{"compound": "Mg2ZnO3", "space_group": "Immm", "method": "DFT-r2SCAN", "volumetric mass density [g/cm3]": 4.75, "energy above the lowest-energy combination of other phases [meV/atom]": 30, "cohesive energy (E_coh) [eV/atom]": 4.73}
{"compound": "NpOS", "space_group": "P4/nmm", "lab value": "density 9.71 g/cm³ (tetragonal)", "method": "DFT-r2SCAN", "volumetric mass density [g/cm3]": 9.65, "energy above the lowest-energy combination of other phases [meV/atom]": -72, "cohesive energy (E_coh) [eV/atom]": 6.23, "DOS(EF) [per eV per atom]": 0.05}
{"compound": "AcPd2Zn2", "space_group": "I4/mmm", "method": "DFT-r2SCAN", "volumetric mass density [g/cm3]": 9.30, "energy above the lowest-energy combination of other phases [meV/atom]": 12, "cohesive energy (E_coh) [eV/atom]": 3.60, "DOS(EF) [per eV per atom]": 0.45}
{"compound": "Y3ThN4", "space_group": "Pm-3m", "method": "DFT-r2SCAN", "volumetric mass density [g/cm3]": 7.47, "cohesive energy (E_coh) [eV/atom]": 6.58, "DOS(EF) [per eV per atom]": 0.168}
{"compound": "Ba2PdAg", "space_group": "Fm-3m", "method": "DFT-r2SCAN", "volumetric mass density [g/cm3]": 6.53, "energy above the lowest-energy combination of other phases [meV/atom]": 49, "cohesive energy (E_coh) [eV/atom]": 3.14, "DOS(EF) [per eV per atom]": 0.50}
{"compound": "CaBe2Ge2-type BaPt2As2", "method": "DFT-r2SCAN", "volumetric mass density [g/cm3]": 10.68, "energy above the lowest-energy combination of other phases [meV/atom]": 70, "cohesive energy (E_coh) [eV/atom]": 4.66, "DOS(EF) [per eV per atom]": 0.61}
{"compound": "gamma-Ca2SiO4", "space_group": "Pnma", "lab value": "density 2.965 g/cm³ (γ, 298 K)", "method": "DFT-r2SCAN", "volumetric mass density [g/cm3]": 2.98, "energy above the lowest-energy combination of other phases [meV/atom]": -34, "cohesive energy (E_coh) [eV/atom]": 6.21}
{"compound": "SrLu11Ir12", "space_group": "P4/mmm", "method": "DFT-r2SCAN", "volumetric mass density [g/cm3]": 15.81, "energy above the lowest-energy combination of other phases [meV/atom]": 42, "cohesive energy (E_coh) [eV/atom]": 6.54, "DOS(EF) [per eV per atom]": 0.40}
{"compound": "LaRhGe", "space_group": "Pnma", "method": "DFT-r2SCAN", "volumetric mass density [g/cm3]": 8.53, "energy above the lowest-energy combination of other phases [meV/atom]": 31, "cohesive energy (E_coh) [eV/atom]": 5.36, "DOS(EF) [per eV per atom]": 0.30}
{"compound": "ZnSb2O6", "space_group": "P-31m", "lab value": "ZnSb2O6 (ordoñezite, P42/mnm): density 6.635 g/cm³", "method": "DFT-r2SCAN", "volumetric mass density [g/cm3]": 6.43, "energy above the lowest-energy combination of other phases [meV/atom]": 79, "cohesive energy (E_coh) [eV/atom]": 4.15}
{"compound": "ThAl2", "space_group": "P6/mmm", "lab value": "density 6.822 g/cm³ (X-ray density)", "method": "DFT-r2SCAN", "volumetric mass density [g/cm3]": 6.76, "cohesive energy (E_coh) [eV/atom]": 4.88, "DOS(EF) [per eV per atom]": 0.14}
{"compound": "Cu2Sb-type Mn2Sb", "lab value": "density 6.99 g/cm³ (tetragonal)", "method": "DFT-r2SCAN", "volumetric mass density [g/cm3]": 6.81, "energy above the lowest-energy combination of other phases [meV/atom]": -2, "cohesive energy (E_coh) [eV/atom]": 3.17, "DOS(EF) [per eV per atom]": 0.53}